Q: What does GGA-PBEsol give for Pd₃TeSe₅ (R3)?
A: The unit-cell edge length a is 6.582 Å, the cell length c is 14.40 Å, the density ρ is 7.765 g/cm^3 and the mean distance to the closest neighbouring atom is 2.537 Å.

Task: estimate the r²SCAN result for In3Al2NP4 (Imm2).
Answer: unit-cell edge length a 3.928 Å, unit-cell edge length b 19.55 Å, cell length c 5.453 Å, density ρ 4.255 g/cm^3 and mean distance to the closest neighbouring atom 2.255 Å

Task: estimate the HSE06 result for CdZnSeTe (I212121).
Answer: unit-cell edge length a 6.156 Å, unit-cell edge length b 6.168 Å, cell length c 12.16 Å, density ρ 5.528 g/cm^3, mean distance to the closest neighbouring atom 2.586 Å and minimum distance from Cd to its nearest neighbors 2.697 Å

Q: What does r²SCAN give for Ag₂B₂SeTe₃ (C2) (+1.5% biaxial strain in the (001) plane)?
A: The unit-cell edge length a is 11.57 Å, the unit-cell edge length b is 6.245 Å, the cell length c is 5.905 Å, the density ρ is 6.249 g/cm^3, the mean distance to the closest neighbouring atom is 2.329 Å and the minimum distance from B to its nearest neighbors is 2.092 Å.

Q: What does HSE06+D3 give for CNH₆F (R3m) (+1.5% biaxial strain in the (0001) plane)?
A: The unit-cell edge length a is 4.433 Å, the density ρ is 1.141 g/cm^3, the mean distance to the closest neighbouring atom is 1.128 Å, the minimum distance from F to its nearest neighbors is 1.613 Å, the longest F–X distance (X = first-shell neighbor) is 1.613 Å and the strain perpendicular to the (0001) plane is -1.847 %.

Q: What does r²SCAN give for Zn2Si2P3As (C2)?
A: The unit-cell edge length a is 11.87 Å, the unit-cell edge length b is 5.424 Å, the cell length c is 5.442 Å, the density ρ is 3.774 g/cm^3, the mean distance to the closest neighbouring atom is 2.294 Å and the lattice parameter β (conventional cell) is 117.0 °.

Q: What does r²SCAN give for Ba₂Sb (I4/mmm)?
A: The unit-cell edge length a is 5.245 Å, the cell length c is 19.02 Å, the density ρ is 5.032 g/cm^3, the mean distance to the closest neighbouring atom is 3.577 Å, the minimum distance from Ba to its nearest neighbors is 3.538 Å and the longest Ba–X distance (X = first-shell neighbor) is 3.812 Å.
Measurements on Ba2Sb (I4/mmm) find a = 5.22, c = 18.46 Å (La2Sb type, X-ray diffraction) and a density of 5.23 g/cm³ (La2Sb type, X-ray diffraction).

Q: What does r²SCAN give for BeCdO₂ (I4̄2d) (at 12 GPa)?
A: The unit-cell edge length a is 4.641 Å, the cell length c is 7.137 Å, the density ρ is 6.630 g/cm^3 and the mean distance to the closest neighbouring atom is 1.762 Å.